DFT results

| compound | symmetry | case | functional | remark | result |
|---|---|---|---|---|---|
| orthorhombic S3 Se1 Te2 Zn6 | No. 25 | v_S^0 center (site 1 of 3), 24-atom cell | PBEsol | - | computed largest E_g near the Fermi energy 1.192 eV; computed HOMO-LUMO gap 1.192 eV |
| rhombohedral Al2 Ga1 In1 O6 | No. 146 | - | HSE06 | doubtful: it includes the strain energy of another functional's geometry | enthalpy of mixing ΔH_mix from the R3 end members InAl3O6 and InGa3O6 11.68 meV atom⁻¹ |